DFT results

Compound; Symmetry; Case; Functional; Remark; Result
Ti4CrMoPt2; P4/mmm; -; MS-B86bl; doubtful: the cells may be in different spin or electronic states, so their differences needn't come from the stated change; volume 15.1 Å³ per atom
rhombohedral Ir3Sc4; R-3m; -; SevenNet-0 (machine-learned potential); -; "elastic constant C44 32.58 GPa; Poisson's ratio (Hill average) 0.389; longitudinal speed of sound in a polycrystal 4.117 km/s; transverse speed of sound in a polycrystal 1.752 km/s; elastic Debye temperature 220.1 K"
trigonal CrRbS2O8; P-3; -; DFT-HSE06; doubtful; mean electron effective mass 7.23 electron masses
rhombohedral RbIBr6; R-3m; -; DFT-PBEsol; -; elastic Debye temperature 116.9 K
rhombohedral SnNiCl6; R-3; -; SevenNet-0 (machine-learned potential); without LO-TO splitting; highest zone-center phonon frequency 274 cm⁻¹
tetragonal Co4WTa5; P4/mmm; in the Ta5WMo4 lattice; DFT-PBEsol; -; "transverse speed of sound in a polycrystal 1.862 km/s; elastic Debye temperature 245.4 K"
trigonal Ba3SSe2; P-3m1; -1% isotropic strain within the (11-20) plane; GW (G₀W₀@r²SCAN); -; calculated smallest direct gap 3.614 eV
monoclinic Fe6Pd; C2/m; -; EAM (force field); without LO-TO splitting; highest zone-center phonon frequency 300 cm⁻¹
rhombohedral BiLa2SbO6; R3; in the Y2BiSbO6 lattice; LMBJ; -; calculated band gap 3.77 eV
orthorhombic HfAu2Cs2Se4; C222; in the Cs2Ag2HfSe4 lattice; DFT (LDA); -; mean electron effective mass 0.22 electron masses
corundum-type V2O3; R-3c; +1% uniaxial strain along [11-20]; DFT-r2SCAN; -; net magnetic moment 0.80 μB per atom
NbMoAgAl5; Pmm2; -; optB88-vdW; -; calculated band gap 0.00 eV
tetragonal ZrCu2BeS4; I-42m; -; DFT-r2SCAN; -; volume 18.4 Å³ per atom
orthorhombic AlHg2CsTe4; I222; -; DFT-PBEsol; -; "shear modulus (Hill average) 7.52 GPa; Young's modulus (Hill average) 19.15 GPa; Poisson's ratio (Hill average) 0.274; longitudinal speed of sound in a polycrystal 2.014 km/s; transverse speed of sound in a polycrystal 1.123 km/s"
monoclinic Zr2LaNaO6; C2/c; -; DFT-HSE06; -; shortest distance from Zr to another atom 1.916 Å
monoclinic Co2Nb3TiSi4; C2; -; N12; -; density of states within about 0.2 eV of the Fermi level 0.731 states/eV per atom